DFT results

SrCaPtGa [Amm2] was studied in r2SCAN, where its bare plasma frequency ω_pl equals 4.08 eV, its square root of the mean-square Fermi velocity equals 5.49 ×10⁵ m/s, its interconnect figure of merit ρλ equals 17.7 ×10⁻¹⁶ Ω m², its lowest Drude plasma frequency equals 2.44 eV, its highest plasma frequency ω_p in any direction equals 5.36 eV and its resistivity × MFP along the best axis equals 10.9 ×10⁻¹⁶ Ω m². Within r2SCAN, tetragonal LaPdAl2Ge [I4mm, No. 107] is found to have an E_f of -0.88 eV/atom. triclinic RaSrLaBiO6 [P-1, No. 2] was studied in r2SCAN, where its volume per atom equals 16.8 Å³/atom. Within r2SCAN, cubic NiPSe [P213, No. 198] is found to have an interband imaginary permittivity ε″ at 0.5 eV of 85, an interband imaginary permittivity ε″ at 0.75 eV of 17, an interband imaginary permittivity ε″ at 1 eV of 19, an interband imaginary permittivity ε″ at 1.25 eV of 17, an interband imaginary permittivity ε″ at 1.5 eV of 15 and an interband imaginary permittivity ε″ at 2 eV of 15.